{"compound": "Hf3Cu4Ge2", "space_group": "P-62m", "method": "r²SCAN", "ΔEf [eV per atom]": -0.47}
{"compound": "NbIr5Ga4", "space_group": "P4/mmm", "method": "SevenNet-l3i5 (machine-learned potential)", "ΔEf [eV per atom]": -0.44}
{"compound": "AlGaN2", "space_group": "P3m1", "method": "LDA", "remark": "doubtful: it includes the strain energy of another functional's geometry", "ΔEf [eV per atom]": -1.19}
{"compound": "K2C4N4IBr", "space_group": "C2/m", "method": "SCAN", "remark": "doubtful: it includes the strain energy of another functional's geometry", "ΔEf [eV per atom]": -0.02}
{"compound": "ZrTiAs2Te2", "space_group": "Imm2", "method": "LDA", "remark": "doubtful: it includes the strain energy of another functional's geometry", "ΔEf [eV per atom]": -0.87}
{"compound": "Au4Ag3Cd2", "space_group": "C2/m", "method": "r2SCAN+rVV10", "remark": "doubtful: it includes the strain energy of another functional's geometry", "ΔEf [eV per atom]": -0.15}
{"compound": "Co2Au10In3Sn", "space_group": "Cm", "method": "PBEsol", "ΔEf [eV per atom]": -0.01}
{"compound": "LaY5P6", "space_group": "C2/m", "method": "PET-MAD-S 1.6 (machine-learned potential)", "ΔEf [eV per atom]": -1.86}
{"compound": "Cs2PdS2", "space_group": "Immm", "method": "LDA", "ΔEf [eV per atom]": -1.20}
{"compound": "Cs2MnBr6", "space_group": "Fm-3m", "method": "r²SCAN", "ΔEf [eV per atom]": -1.56}
{"compound": "YPt2GaGe", "space_group": "P4/nmm", "method": "BEEF-vdW", "remark": "doubtful: it includes the strain energy of another functional's geometry", "ΔEf [eV per atom]": -0.86}
{"compound": "NbI3Br", "space_group": "C2/m", "method": "r2SCAN+D3(BJ)", "ΔEf [eV per atom]": -0.95}